First-principles data

We ran DFT-r2SCAN on Cs₈HgIn₁₀ in P4/nnc and found that its formation energy is -0.25 eV/atom.